the study of doping limits (r2SCAN+rVV10, against HSE06's band edges) run on MgHg4Te5 (I-4m2) finished: E_CBM − E_pin for n-type doping = -0.42 eV, p-type Fermi-level pinning energy above the valence-band maximum = -0.12 eV, doping limit (lesser of n-type and p-type) = -0.42 eV
r2SCAN+rVV10 run on NaTaSe₂ (P6₃/mmc, #194) finished: bulk modulus = 75 GPa
r²SCAN run on RuBe₂ (P6₃/mmc, #194) finished: ρ_calc = 6.97 g cm⁻³, E_hull (compound itself excluded from the hull) = 91 meV per atom, energy of cohesion = 4.97 eV atom⁻¹, N(EF) = 0.61 per eV per atom
DD-r2SCANH with spin-orbit coupling run on MgTeO4 (P2/c) finished: smallest vertical gap relative to the band gap Eg, both from DD-r2SCANH = 0.11 eV
r²SCAN run on MoN2 (Fd-3m) finished: magnetic moment per atom = 0.00 Bohr magnetons per atom
r²SCAN run on Ag₂₆HgF₂₇ (Fm-3m, #225) finished: ρ_calc = 7.24 g cm⁻³, E_hull (compound itself excluded from the hull) = 27 meV per atom, energy of cohesion = 2.96 eV atom⁻¹, N(EF) = 0.04 per eV per atom
r²SCAN run on Na3AlP2 (Ibam) finished: elastic shear modulus = 18 GPa, Young's modulus = 45 GPa
r²SCAN run on P2-type NaCoO₂ finished: elastic shear modulus = 96 GPa, Young's modulus = 239 GPa
r²SCAN run on CaSiSbP (I212121) finished: r2SCAN electronic dielectric constant = 10.03
r2SCAN+U run on Cs₂MnF₆ (Fm-3m, #225), neutral point defect V_Mn finished: total magnetic moment change ΔM upon vacancy formation = 1 Bohr magnetons
PBEsol run on Ta3Pd2 (I4/mmm) finished: ΔEf = -0.31 eV atom⁻¹
HSE06 run on SrCu2GeSe4 (Ama2) finished: calculated Eg^dir = 1.95 eV, calculated Eg (with SOC) = 1.81 eV, ρ_calc = 5.18 g cm⁻³, E_hull (compound itself excluded from the hull) = -12 meV per atom; vs lab value: density 5.279 g/cm³ (orthorhombic, single crystal, from X-ray cell)
r2SCAN+rVV10 run on KCOF3 (P21/c) finished: bulk modulus = 26 GPa
r²SCAN run on MgSi₂₃ (Pm-3n, #223), point defect Liᵢ finished: Li binding energy (one added atom) = 0.14 eV, insertion voltage V_ins (one Li atom added) = 0.14 V, relaxation volume of one Li interstitial = -0.3 Å^3, ΔM_tot of the cell on adding one Li atom = 0.00 Bohr magnetons
r²SCAN run on TiVC₂ (R-3m, #166), neutral point defect Vac_C, C-rich finished: E_form = -0.08 eV
r²SCAN run on Pd₃Tl₂Se₂(0001) surface (R-3m, #166) finished: work function φ = 4.55 eV
r2SCAN+rVV10 run on Sr₃Cu₁₁ (Immm, #71) finished: ρ_calc = 6.45 g cm⁻³, E_hull (compound itself excluded from the hull) = 42 meV per atom, energy of cohesion = 3.66 eV atom⁻¹, N(EF) = 0.33 per eV per atom
r²SCAN run on MoPd₇ (C2/m, #12) finished: ΔEf = -0.08 eV atom⁻¹
r2SCAN+rVV10 run on BaIBr(111) surface (Pnma, #62) finished: surface energy σ = 0.41 J/m2
r²SCAN run on Li₂Ta₃N₅ (C2/m, #12) finished: elongation of the Wulff shape = 1.06, flatness of the minimum-surface-energy crystal shape = 1.01, Wulff area ratio A_{hkl}/A_total for the dominant form = 22 %, area-weighted mean surface energy from the Wulff construction = 1.308 J/m2, E_f of a 5 nm nanoparticle = -1.186 eV atom⁻¹, equilibrium crystal shape (ECS) sphericity Ψ = 0.87
r²SCAN run on Y₃Tl₅ (Cmcm, #63) finished: magnetic moment per atom = 0.00 Bohr magnetons per atom
r²SCAN run on Co₁₀GeB₃ (Fm-3m, #225) finished: ρ_calc = 8.36 g cm⁻³, E_hull (compound itself excluded from the hull) = 61 meV per atom, energy of cohesion = 5.06 eV atom⁻¹, N(EF) = 1.08 per eV per atom
HSE06 run on Ga₂GeTe (I-42d, #122) finished: calculated band gap = 0.96 eV
a hydrogen-like model (on r2SCAN+rVV10's band mass) run on ordered Bi₂Se₀.₅S₂.₅ (C2/m, #12), point defect Cuᵢ (remark: a hydrogen-like estimate) finished: donor level below the CBM (HSE06) = 0.00 eV